Calculated properties

DFT-HSE06 run on Zr2MoRh (P4/mmm, No. 123), W atom occupying a Mo lattice site (W_{Mo}), sublattice concentration 1/8 finished: density of electronic states g(E) within roughly 0.4 eV on either side of the Fermi level = 0.629 states/eV per atom
DFT-HSE06 run on Zr5CoSb3 (P63/mcm, No. 193), Ti atom occupying a Zr lattice site (Ti_{Zr}) (17-fold site), sublattice concentration 1/20 finished: density of electronic states g(E) within roughly 0.4 eV on either side of the Fermi level = 0.520 states/eV per atom
DFT-HSE06 run on Ga4NPAs2 (Pmm2, No. 25), Si atom occupying a P lattice site (Si_{P}), sublattice concentration 1/4 finished: density of electronic states g(E) within roughly 0.4 eV on either side of the Fermi level = 0.122 states/eV per atom
mBEEF run on Ba2Pt6SnGe (C2/m), neutral Pt vacancy (site 1 of 2), 30-atom cell finished: density of electronic states g(E) within roughly 0.4 eV on either side of the Fermi level = 0.356 states/eV per atom
DFT-PBEsol run on Pd3Bi (Pmma, No. 51) finished: density of electronic states g(E) within roughly 0.4 eV on either side of the Fermi level = 0.530 states/eV per atom
OFR2 run on Pd6InSb (P-6m2, No. 187), neutral Pd vacancy defect (v_{Pd}) (site 1 of 2), 24-atom host supercell finished: density of electronic states g(E) within roughly 0.4 eV on either side of the Fermi level = 0.452 states/eV per atom
DFT-r2SCAN run on HfGa2-type TiAl2, Co atom occupying a Ti lattice site (Co_{Ti}), sublattice concentration 1/8 finished: density of electronic states g(E) within roughly 0.4 eV on either side of the Fermi level = 0.450 states/eV per atom, spin polarisation in the vicinity of the Fermi level = -6.52 %, total spin moment ms of the cell = 1.372 μ_B, largest single-site spin moment (m_max) = 1.134 μ_B
rVV10 run on 1T-VSe2 (P-3m1) finished: density of electronic states g(E) within roughly 0.4 eV on either side of the Fermi level = 0.701 states/eV per atom, spin polarisation in the vicinity of the Fermi level = 28.35 %, largest single-site spin moment (m_max) = 0.796 μ_B
BEEF-vdW run on Sr3Cu2Fe2As4 (P-3m1, No. 164), neutral Fe on the Cu site (Fe_{Cu}), 33-atom host supercell finished: density of electronic states g(E) within roughly 0.4 eV on either side of the Fermi level = 0.597 states/eV per atom, spin polarisation in the vicinity of the Fermi level = -40.46 %, total spin moment ms of the cell = 20.16 μ_B, largest single-site spin moment (m_max) = 2.731 μ_B
DFT-HSE06 run on Ba2AlTe4 (P21/m, No. 11), As atom occupying a Te lattice site (As_{Te}) (site 1 of 3), sublattice concentration 1/16 (remark: doubtful) finished: density of electronic states g(E) within roughly 0.4 eV on either side of the Fermi level = 0.110 states/eV per atom
DFT-HSE06 run on AgCuSn (F-43m, No. 216), Pb atom occupying an Ag lattice site (Pb_{Ag}), sublattice concentration 1/8 finished: density of electronic states g(E) within roughly 0.4 eV on either side of the Fermi level = 0.318 states/eV per atom
DFT-r2SCAN run on Pd14ZnAs (Amm2, No. 38) finished: density of electronic states g(E) within roughly 0.4 eV on either side of the Fermi level = 1.032 states/eV per atom
rev-vdW-DF2 run on BaHf3N4 (P63/mmc, No. 194), Bi atom occupying a Hf lattice site (Bi_{Hf}) (site 2 of 2), sublattice concentration 1/18 finished: density of electronic states g(E) within roughly 0.4 eV on either side of the Fermi level = 0.266 states/eV per atom
DFT-PBEsol run on Al5BN3As3 (P3m1), neutral N vacancy (site 1 of 3), 48-atom cell finished: density of electronic states g(E) within roughly 0.4 eV on either side of the Fermi level = 0.159 states/eV per atom
DFT-PBEsol run on Ti2Ta2CoAl7 (Imm2), neutral Ti vacancy (site 1 of 2), 24-atom cell finished: density of electronic states g(E) within roughly 0.4 eV on either side of the Fermi level = 0.539 states/eV per atom, total spin moment ms of the cell = 0.000 μ_B, largest single-site spin moment (m_max) = 0.000 μ_B
DFT (LDA) run on Hf4Pt3Au (Pm, No. 6), Hg atom occupying an Au lattice site (Hg_{Au}), sublattice concentration 1/4 finished: density of electronic states g(E) within roughly 0.4 eV on either side of the Fermi level = 0.671 states/eV per atom
r²SCAN+SOC run on Zr5NbC5 (C2/m, No. 12) finished: density of electronic states g(E) within roughly 0.4 eV on either side of the Fermi level = 0.314 states/eV per atom
r²SCAN+SOC run on AgCu3Al2 (P3m1, No. 156) finished: density of electronic states g(E) within roughly 0.4 eV on either side of the Fermi level = 0.281 states/eV per atom
DFT-PBEsol run on Ge3Si7C2 (P3m1), neutral C-on-Si antisite (site 1 of 7), 48-atom cell finished: density of electronic states g(E) within roughly 0.4 eV on either side of the Fermi level = 0.120 states/eV per atom
LDA+SOC run on FeCuSb2Te2 (Pmc21, No. 26) (remark: not the ground state) finished: density of electronic states g(E) within roughly 0.4 eV on either side of the Fermi level = 0.742 states/eV per atom, largest single-site spin moment (m_max) = 2.158 μ_B, largest magnitude of the atomic orbital moment μL = 0.162 μ_B
DFT-HSE06 run on Mo2Ga2C (P63/mmc) finished: density of electronic states g(E) within roughly 0.4 eV on either side of the Fermi level = 0.310 states/eV per atom, Hill-averaged shear modulus GH = 103.2 GPa, polycrystalline Young's modulus (Hill) = 259.1 GPa, elastic stiffness constant C11 = 297.8 GPa, elastic stiffness constant C12 = 91.30 GPa, elastic stiffness constant C13 = 107.5 GPa
DFT-PBEsol run on FeCo3Pt4 (I4/mmm, No. 139) finished: density of electronic states g(E) within roughly 0.4 eV on either side of the Fermi level = 1.052 states/eV per atom, spin polarisation in the vicinity of the Fermi level = -50.41 %, largest single-site spin moment (m_max) = 3.026 μ_B
r²SCAN+rVV10 run on CaRuBi2O8 (P2/m, No. 10), N atom occupying an O lattice site (N_{O}) (site 1 of 3), sublattice concentration 1/16 finished: density of electronic states g(E) within roughly 0.4 eV on either side of the Fermi level = 0.440 states/eV per atom
r²SCAN+D3(BJ) run on Zr6Al2P (P-62m, No. 189), neutral Zr self-interstitial (Zr_{i}), 27-atom host supercell finished: density of electronic states g(E) within roughly 0.4 eV on either side of the Fermi level = 0.771 states/eV per atom
LAK run on LaAgAl4Ge2 (R-3m), neutral Ge-on-Al antisite (4-fold site), 32-atom cell finished: density of electronic states g(E) within roughly 0.4 eV on either side of the Fermi level = 0.270 states/eV per atom
HISS run on Fe2Pd5 (P-1, No. 2), Mn atom occupying a Fe lattice site (Mn_{Fe}), sublattice concentration 1/8 finished: density of electronic states g(E) within roughly 0.4 eV on either side of the Fermi level = 0.247 states/eV per atom, spin polarisation in the vicinity of the Fermi level = -24.76 %, total spin moment ms of the cell = 32.88 μ_B, largest single-site spin moment (m_max) = 4.487 μ_B
DFT-r2SCAN run on MgSc3Ni2 (P4/mmm, No. 123), Ca atom occupying a Mg lattice site (Ca_{Mg}), 25% Ca-doped finished: density of electronic states g(E) within roughly 0.4 eV on either side of the Fermi level = 0.744 states/eV per atom
DFT-HSE06 run on Ti2WC2 (R3m, No. 160) finished: density of electronic states g(E) within roughly 0.4 eV on either side of the Fermi level = 0.185 states/eV per atom, Hill-averaged shear modulus GH = 140.2 GPa, polycrystalline Young's modulus (Hill) = 358.0 GPa, elastic stiffness constant C11 = 455.2 GPa, elastic stiffness constant C12 = 202.4 GPa, elastic stiffness constant C13 = 142.2 GPa
DFT-r2SCAN run on NiAu5Cu6 (Cmmm) finished: density of electronic states g(E) within roughly 0.4 eV on either side of the Fermi level = 0.320 states/eV per atom
HISS run on Ir2Si (Pnma, No. 62), Sb atom occupying an Ir lattice site (Sb_{Ir}) (site 1 of 2), sublattice concentration 1/16 finished: density of electronic states g(E) within roughly 0.4 eV on either side of the Fermi level = 0.293 states/eV per atom
DFT-r2SCAN run on YSc7 (Fm-3m, No. 225), neutral O in an interstitial position (O_{i}), 32-atom host supercell finished: density of electronic states g(E) within roughly 0.4 eV on either side of the Fermi level = 1.660 states/eV per atom
r²SCAN+D3(BJ)-ATM run on Zr4CN3 (P-1), neutral C-on-N antisite (site 3 of 3), 32-atom cell finished: density of electronic states g(E) within roughly 0.4 eV on either side of the Fermi level = 0.268 states/eV per atom